{"formula": "Ge4 Se3 Te1", "sg": "#6", "xc": "LDA", "remark": "doubtful: it relaxed to a cell whose proportions differ from the given one's by over 8%", "energy of formation [eV per atom]": -0.16}
{"formula": "antifluorite potassium hexabromoplatinate", "xc": "revPBE", "remark": "doubtful", "hole mass (harmonic mean over directions) [m_e]": 1.559}
{"formula": "LaAlTa2O8", "sg": "P2", "xc": "r²SCAN", "hole mass (harmonic mean over directions) [m_e]": 2.232}
{"formula": "PtAuSn6Bi2", "sg": "C2", "xc": "MACE-MPA-0 (machine-learned potential)", "lowest optical phonon at the zone centre (negative if imaginary) [cm⁻¹]": 31.26}
{"formula": "As3 Ga1 In1 Sb1", "sg": "#156", "case": "using the InGaAlAs3 cell parameters", "xc": "PBE", "calculated band gap [eV]": 0.00}
{"formula": "Nd1 Pd2 Si2", "sg": "#139", "case": "+2.4% biaxial strain in (001), no Poisson relaxation", "xc": "r²SCAN", "net moment [μB per atom]": 0.67}
{"formula": "24R-SiC", "sg": "R3m", "case": "+3% biaxial strain in the (0001) plane", "xc": "Tersoff (force field)", "energy relative to the unstrained cell [meV/atom]": 32.36, "mean in-plane stress, positive in tension [GPa]": 15.77}
{"formula": "As1 S1 Te2 Y2", "sg": "#164", "xc": "PBE", "volume [Å³ per atom]": 25.6}
{"formula": "Au1 Bi1 Sr1", "sg": "#194", "case": "+0.5% (10-10) biaxial strain", "xc": "PBE+D3(BJ)", "calculated band gap [eV]": 0.00}
{"formula": "wurtzite AlN", "sg": "P63mc", "xc": "PBE", "calculated band gap [eV]": 3.98, "observed": "band gap = 6.2 eV (adamantine, 300 K)"}
{"formula": "NaBCl4", "sg": "Cmcm", "xc": "PBEsol", "mean electron mass [electron masses]": 0.45}
{"formula": "Cr1 O2 Pd1", "sg": "#12", "xc": "PBE", "shortest distance from Pd to its first shell of neighbours [Å]": 2.028, "longest distance from Pd to its first shell of neighbours [Å]": 2.028}